1. ordered CuAlSe₁.₅Te₀.₅ [C2], -0.8% uniaxial strain along [100]: GGA-PBE mean atomic volume 23.6 Å3/atom